{"formula": "amorphous Ga-Zn-O with Ga:Zn = 2:1", "case": "Ga atom (bonded to 5 O at 1.84 to 2.34 Å), defect-free, quenched sample 5", "xc": "HSE06 on r2SCAN geometries", "remark": "such values missed their lab check; a learned potential made the glass", "⁷¹Ga QCC (C_Q) [MHz]": 26.8}